DFT results

crystal	symmetry	case	method	remark	result
rhombohedral perovskite lanthanum aluminate	-	zinc dopant on an aluminum site, lowest-energy configuration for each charge state	DD-r²SCAN	rough, as the host's stress is far from linear; the supercell may bias an open shell's anisotropy; not checked against measurements	sensitivity of the defect formation energy to biaxial tensile strain in the (001) plane, charge state +1, electron chemical potential at the VBM -196 meV/%; rate of change of the formation energy with uniaxial-stress tensile strain along [100], q = +1, Fermi energy at the valence band edge, lowest value over orientations -80 meV/%; strain coefficient of the formation energy (tension positive) for uniaxial loading along [100] with free lateral relaxation, most positive over orientations, charge +1, Fermi level at EV -11 meV/%
α-alumina	-	hafnium dopant on an aluminum site neighboring a lanthanum dopant on an aluminum site, lowest-energy configuration for each charge state	r2SCAN meta-GGA	the supercell may bias an open shell's anisotropy; not checked against measurements	slope of the defect formation energy versus biaxial strain in the (001) plane (tensile positive) for charge state 0 -998 meV/%; dE_f/dε (uniaxial stress ∥ [100], tensile ε > 0, q = 0) -352 meV/%
hexagonal La2O3	P-3m1	Zr on La's site next to a vacancy of La, in its lowest form at each charge	r2SCAN meta-GGA	the supercell may bias an open shell's anisotropy; not checked against measurements	sensitivity of the defect formation energy to biaxial tensile strain in the (001) plane, charge state -3, electron chemical potential at the VBM -182 meV/%; rate of change of the formation energy with uniaxial-stress tensile strain along [100], q = -3, Fermi energy at the valence band edge, lowest value over orientations -49 meV/%; strain coefficient of the formation energy (tension positive) for uniaxial loading along [100] with free lateral relaxation, most positive over orientations, charge -3, Fermi level at EV -21 meV/%
α-quartz SiO2	P3221	B on Si's site next to Zr on Si's site, in its lowest form at each charge	r2SCAN meta-GGA	the supercell may bias an open shell's anisotropy; not checked against measurements	slope of the defect formation energy versus biaxial strain in the (001) plane (tensile positive) for charge state 0 -23 meV/%; dE_f/dε for uniaxial stress ∥ [100] (ε > 0 in tension, q = 0, min. over orientations) -39 meV/%; strain derivative of the defect formation energy for uniaxial stress along [100] (tensile strain positive), charge state 0, maximum over defect orientations 49 meV/%
β-gallium oxide	C2/m	zirconium dopant on a gallium site neighboring a gallium-site vacancy, lowest-energy configuration for each charge state	HSE06 hybrid DFT	the supercell may bias an open shell's anisotropy; not checked against measurements	slope of the defect formation energy versus biaxial strain in the (001) plane (tensile positive) for charge state 0 -27 meV/%; dE_f/dε (uniaxial stress ∥ [100], tensile ε > 0, q = 0) -27 meV/%
monoclinic hafnium oxide	P21/c	scandium dopant on a hafnium site neighboring a lithium interstitial defect, lowest-energy configuration for each charge state	HSEsol	the supercell may bias an open shell's anisotropy; not checked against measurements	sensitivity of the defect formation energy to biaxial tensile strain in the (001) plane, charge state +1, electron chemical potential at the VBM -21 meV/%; slope of defect formation energy vs. tensile strain, uniaxial stress along [100], charge +1, Fermi level at the valence band edge -8 meV/%
ordered Hf0.5Zr0.5O2	Pc	magnesium dopant on a hafnium site neighboring an oxygen-site vacancy, atomically ordered alloy, global-minimum geometry for each charge state q	HSE06 hybrid DFT	the supercell may bias an open shell's anisotropy; not checked against measurements	sensitivity of the defect formation energy to biaxial tensile strain in the (001) plane, charge state -1, electron chemical potential at the VBM 29 meV/%; slope of defect formation energy vs. tensile strain, uniaxial stress along [100], charge -1, Fermi level at the valence band edge 42 meV/%
monoclinic ZrO2	P21/c	Ca on Zr's site next to Ti on Zr's site, in its lowest form at each charge	r2SCAN meta-GGA	the pair may not be bound; the supercell may bias an open shell's anisotropy; not checked against measurements	sensitivity of the defect formation energy to biaxial tensile strain in the (001) plane, charge state -3, electron chemical potential at the VBM -177 meV/%; slope of defect formation energy vs. tensile strain, uniaxial stress along [100], charge -3, Fermi level at the valence band edge -151 meV/%
rutile SnO2	P42/mnm	Fe on Sn's site, in its lowest form at each charge	HSE06 hybrid DFT	the supercell may bias an open shell's anisotropy; not checked against measurements	sensitivity of the defect formation energy to biaxial tensile strain in the (001) plane, charge state -1, electron chemical potential at the VBM 11 meV/%; slope of defect formation energy vs. tensile strain, uniaxial stress along [100], charge -1, Fermi level at the valence band edge 2 meV/%
hafnon (hafnium silicate)	-	nitrogen dopant on an oxygen site neighboring an oxygen-site vacancy, lowest-energy configuration for each charge state	r2SCAN meta-GGA	the supercell may bias an open shell's anisotropy; not checked against measurements	sensitivity of the defect formation energy to biaxial tensile strain in the (001) plane, charge state +2, electron chemical potential at the VBM -109 meV/%; rate of change of the formation energy with uniaxial-stress tensile strain along [100], q = +2, Fermi energy at the valence band edge, lowest value over orientations -164 meV/%; strain coefficient of the formation energy (tension positive) for uniaxial loading along [100] with free lateral relaxation, most positive over orientations, charge +2, Fermi level at EV 61 meV/%
cubic yttrium oxide	Ia-3	zirconium dopant on an yttrium site neighboring an oxygen interstitial, lowest-energy configuration for each charge state	r2SCAN meta-GGA	the supercell may bias an open shell's anisotropy; unreliable, as a carrier is only weakly bound; not checked against measurements	lowest (most negative or least positive) strain derivative of the formation energy among defect orientations, (001) biaxial tension, charge state -2, Fermi level at the valence band maximum -48 meV/%; biaxial strain coefficient of the defect formation energy ((001) plane, tensile positive), highest value over all orientations, charge state -2, Fermi energy at the valence-band edge -37 meV/%; rate of change of the formation energy with uniaxial-stress tensile strain along [110], q = -2, Fermi energy at the valence band edge, lowest value over orientations -44 meV/%; strain coefficient of the formation energy (tension positive) for uniaxial loading along [110] with free lateral relaxation, most positive over orientations, charge -2, Fermi level at EV 14 meV/%
cubic indium oxide	-	gallium dopant on an indium site neighboring a molybdenum dopant on an indium site, lowest-energy configuration for each charge state	r2SCAN meta-GGA	the supercell may bias an open shell's anisotropy; not checked against measurements	lowest (most negative or least positive) strain derivative of the formation energy among defect orientations, (001) biaxial tension, charge state +1, Fermi level at the valence band maximum 117 meV/%; biaxial strain coefficient of the defect formation energy ((001) plane, tensile positive), highest value over all orientations, charge state +1, Fermi energy at the valence-band edge 131 meV/%; rate of change of the formation energy with uniaxial-stress tensile strain along [110], q = +1, Fermi energy at the valence band edge, lowest value over orientations 31 meV/%; strain coefficient of the formation energy (tension positive) for uniaxial loading along [110] with free lateral relaxation, most positive over orientations, charge +1, Fermi level at EV 57 meV/%